Calculated properties

| Formula | System | Method | Remark | Harmonic vibrational wavenumber ν̃ [cm^-1] | Harmonic wavenumber after deuteration (H → D) [cm^-1] |
|---|---|---|---|---|---|
| hydroxylated monoclinic ZrO2(-111), with 4.5 bridging OH per nm² | band of the Zr-O stretch of O bonded to Hf and Zr (mixed with the antisymmetric Zr-O stretch of O bonded to Hf and three Zr; one mode per cell) at the reacting site before the step O-HfCl3* + H2O → O-HfCl2(OH)* + HCl (earlier: HfCl4 binds at O-H and loses Cl as HCl), 1.3 nm² cell | r²SCAN+rVV10 | such values missed their lab check in r2SCAN+rVV10; less sure, as it couples to atoms that were held | 591 | 591 |